Calculated properties

PET-OMat-S (machine-learned potential) run on AuSnSb in F-43m finished: B0 = 68 GPa
DFT-PBEsol run on Pd5MnMg4 in No. 123 (remark: not the ground state) finished: B0 = 113 GPa
PET-MAD-S 1.6 (machine-learned potential) run on LiAg9 in No. 47 finished: B0 = 78 GPa
DFT-PBEsol run on CuZr3N in No. 63 finished: B0 = 155 GPa